Simulation summary

## Mg6Ag5Sn [Immm]
r2SCAN results
volume: 18.8 Å³/atom

## Rb2CaUSe4 [P2/m]
r²SCAN+rVV10 results
volume: 31.1 Å³/atom

## CaEu2Al2Ge4 [C2/m]
r2SCAN results
volume: 22.7 Å³/atom

## LiHg2I [Cmcm]
r²SCAN+rVV10 results
volume: 28.1 Å³/atom